Calculated properties

## MoY3C3 (Cmcm), neutral antisite Y on the Mo sublattice, 28-atom supercell
HSE results
density of states within about 0.4 eV of the Fermi level: 0.270 states/eV per atom

## BiInPt5 (P4/mmm), neutral In-site vacancy, 28-atom supercell
r²SCAN+SOC results
density of states within about 0.4 eV of the Fermi level: 0.521 states/eV per atom

## V3Ta2Hf2C7 (R-3m), Zr at the Ta position, doped with 16.7% zirconium
r²SCAN results
density of states within about 0.4 eV of the Fermi level: 0.391 states/eV per atom

## Al2Ag6La (P4/mmm), Sn at the Al position, 1-in-8 replacement
GGA-PBEsol results
density of states within about 0.4 eV of the Fermi level: 0.424 states/eV per atom

## HfTiAuCu (P4mm), Co substituting for Cu, 25% Co
GGA-PBEsol results
density of states within about 0.4 eV of the Fermi level: 0.707 states/eV per atom

## Cd2Zn2Ca3 (Immm)
LDA (VWN) results
density of states within about 0.4 eV of the Fermi level: 0.679 states/eV per atom

## Ni4Ca2PAs3 (P-4m2), Se at the P position, 1-in-4 replacement
HSE results
density of states within about 0.4 eV of the Fermi level: 0.408 states/eV per atom

## Mg4Ca5Sr (P4/mmm)
mBEEF results
density of states within about 0.4 eV of the Fermi level: 0.857 states/eV per atom

## Hf4InN3 (P63/mmc), P substituting for N (site 2 of 2), 1 in 18
SCAN+rVV10 results
density of states within about 0.4 eV of the Fermi level: 0.236 states/eV per atom

## CaAuAl4Ge2 (R-3m)
r²SCAN results
density of states within about 0.4 eV of the Fermi level: 0.178 states/eV per atom

## Co8Nb2TaTi (P-4m2)
BEEF-vdW results
density of states within about 0.4 eV of the Fermi level: 1.580 states/eV per atom
spin polarisation near the Fermi level: -12.45 %
largest spin moment on one atom: 0.503 μB

## CuAu-type PtNi, Ti at the Ni position, 1-in-16 replacement
r²SCAN results
density of states within about 0.4 eV of the Fermi level: 1.000 states/eV per atom
spin polarisation near the Fermi level: -58.53 %
net spin moment of the cell: 18.3 μB
largest spin moment on one atom: 0.973 μB

## Ir3Ge (I4/mcm)
BLYP results
density of states within about 0.4 eV of the Fermi level: 0.654 states/eV per atom

## HgFeC4N4S4 (I-4), neutral H interstitial, 28-atom cell
GGA-PBEsol results
density of states within about 0.4 eV of the Fermi level: 0.208 states/eV per atom
spin polarisation near the Fermi level: -66.11 %
net spin moment of the cell: 8.998 μB
largest spin moment on one atom: 3.289 μB

## InSc2N (Cmcm), neutral N-site vacancy, 32-atom supercell
GGA-PBEsol results
density of states within about 0.4 eV of the Fermi level: 0.600 states/eV per atom

## SnAg2LaGe (I4mm)
r²SCAN+D3(BJ) results
density of states within about 0.4 eV of the Fermi level: 0.260 states/eV per atom

## In3Hf5 (Cmmm), neutral B interstitial, 32-atom supercell
r²SCAN+D3(BJ) results
density of states within about 0.4 eV of the Fermi level: 0.700 states/eV per atom

## Ta3Nb2TiC6 (P1)
HSE results
density of states within about 0.4 eV of the Fermi level: 0.272 states/eV per atom

## Au8Pd3 (C2/m)
r²SCAN results
density of states within about 0.4 eV of the Fermi level: 0.282 states/eV per atom

## PdPt6Mg (Fm-3m), neutral antisite Pd on the Mg sublattice, 32-atom supercell
SG4 results
density of states within about 0.4 eV of the Fermi level: 1.152 states/eV per atom

## Nb3AsTe3 (P63/m), Sn at the As position, 1-in-6 replacement
DFT-LDA results
density of states within about 0.4 eV of the Fermi level: 0.472 states/eV per atom

## Au2PtY (I-4m2), neutral antisite Y on the Au sublattice (site 2 of 2), 36-atom supercell
r²SCAN results
density of states within about 0.4 eV of the Fermi level: 0.348 states/eV per atom

## ZnPdYGe2 (I-4m2), Si at the Ge position, 1-in-10 replacement
rev-vdW-DF2 results
density of states within about 0.4 eV of the Fermi level: 0.226 states/eV per atom

## W3TaS4Se4 (Cm)
OFR2 results
density of states within about 0.4 eV of the Fermi level: 0.275 states/eV per atom

## NiY5Te4 (I4/m)
vdW-DF3-opt2 results
density of states within about 0.4 eV of the Fermi level: 0.683 states/eV per atom

## Ni12Pt3Fe (I4/mmm)
r²SCAN results
density of states within about 0.4 eV of the Fermi level: 0.952 states/eV per atom
spin polarisation near the Fermi level: -67.70 %
largest spin moment on one atom: 3.262 μB

## V3Cr (C2/m)
r²SCAN results
remark: doubtful: this method may have relaxed the cell to another structure than the given one
density of states within about 0.4 eV of the Fermi level: 1.137 states/eV per atom
shear modulus (Hill average): 51.21 GPa
Young's modulus (Hill average): 142.1 GPa

## Cu4Ba3P4 (P-3m1)
GGA-PBEsol results
density of states within about 0.4 eV of the Fermi level: 0.441 states/eV per atom

## In5Cu2Au2Ni6 (P3m1)
GGA-PBEsol results
density of states within about 0.4 eV of the Fermi level: 0.589 states/eV per atom

## Mo2LaSi2C (P4/mmm), Sn at the Si position, 1-in-8 replacement
HSEsol results
density of states within about 0.4 eV of the Fermi level: 0.348 states/eV per atom

## Sn3PtNb12 (Pmmm), neutral Nb-site vacancy (site 1 of 5), 32-atom supercell
r²SCAN+SOC results
density of states within about 0.4 eV of the Fermi level: 0.895 states/eV per atom

## CuCe2O4 (I4/mmm)
r²SCAN results
remark: doubtful
density of states within about 0.4 eV of the Fermi level: 0.723 states/eV per atom